First-principles data

crystal; case; functional; remark; Fermi-referenced W 4f7/2 XPS binding energy calibrated to a single measured peak [eV]; W 4f7/2 binding energy shift relative to the substrate peak [eV]
adsorbate-free W(110); "surface W atom (bonded to 10 W, and to Mo and Cl of the adsorbate; 0.1 Å below the adsorbate-free surface's top heavy atom) beside the adsorbed product of the step MoO2Cl2 → MoOCl2* + O*, coverage 0.88 per nm²"; RPBE ΔSCF on r2SCAN+rVV10 geometries; "its lab check passed, but had no case like this; the product may have lower forms"; 31.14; -0.25